First-principles data

| compound | symmetry | theory | mass density [g/cm3] | E_compound − E_competing phases [meV/atom] | cohesive energy [eV/atom] |
|---|---|---|---|---|---|
| Hg2ZnO3 | Pc | r²SCAN+rVV10 | 9.82 | 20 | 2.79 |